Simulation summary

Ba3PdSe5 (P21/m) by r2SCAN+rVV10 → net magnetic moment μ 0.00 Bohr magnetons per atom
AgI4Na2 (Cm) by r2SCAN+rVV10 → cell volume per atom 34.5 Å^3/atom
BaCd2O8V2 (P-3) by r²SCAN → density 4.06 g/cm³, ΔE vs. competing phases 56 meV atom⁻¹, E_coh 5.15 eV atom⁻¹
ClFeH2O2 (P-421m) by HSE → theoretical minimum direct energy gap 3.62 eV
SrNiAl4 (Cmcm) by r²SCAN → density 3.78 g/cm³, E_coh 3.83 eV atom⁻¹, total density of states (TDOS) at E_F 0.315 per eV per atom
BiNaTe2 (I4/mcm) by HSEsol → net magnetic moment μ 0.00 Bohr magnetons per atom
CaP2N4 (Ama2) by r²SCAN → G-modulus 99 GPa, Young's modulus E 244 GPa
IrLi2Sn (F-43m) by GGA-PBE → cell volume per atom 15.5 Å^3/atom
palladous chloride (C2/m) by r2SCAN+rVV10 → density 4.34 g/cm³, ΔE vs. competing phases 40 meV atom⁻¹, E_coh 3.03 eV atom⁻¹ [observed: PdCl2 (orthorhombic, Pnnm): density = 4 g/cm³ (291 K); PdCl2 (phase not stated): cohesive energy = 2.83 eV per atom (heats of formation)]
Tl2TiF6 (P-3m1) by r²SCAN → net magnetic moment μ 0.00 Bohr magnetons per atom
CoS8Zr4 (Pm) by r²SCAN (remark: the magnetic order is undecided) → net magnetic moment μ 0.08 Bohr magnetons per atom
Na2O6TeV (Ima2) by r²SCAN → largest local moment 0.69 Bohr magnetons, μ_0M 0.00 T, min(E_non-FM) − E_FM -4 meV per magnetic atom